Calculated properties

Compound; System; Method; Remark; Bader charge of the adsorbed In atom [e]; Bader charge of the adsorbed C atom [e]
clean (110) surface of AlAs; reaction InCH3(g) → InCH3* (adsorption of a growth species), 1.36 nm² supercell; r2SCAN+rVV10; charges from the smooth valence density; 0.39; -0.36